Calculated properties

Q: What does HSE06@PBE give for a (100)-oriented surface of tetragonal yttrium oxide chloride [P4/nmm] (7.7 Å thick layer)?
A: The theoretical minimum vertical band gap is 6.167 eV.

Q: What does DFT-HSE06 give for a (010)-oriented surface of monoclinic strontium disulfide [C2/c] (6.7 Å thick layer)?
A: The theoretical minimum vertical band gap is 2.308 eV.